Within r²SCAN+SOC, ZrIrAs (#131) is found to have a volume of 20 Å³/atom.

Y₂AsBi (#123) was studied in MS-B86bl, where its volume equals 28 Å³/atom.

Ba₄Sn₂As₅ (#10) was studied in r2SCAN meta-GGA, where its volume equals 32 Å³/atom.

MnNi₅ (#189) was studied in DFT (PBEsol), where its volume equals 11 Å³/atom.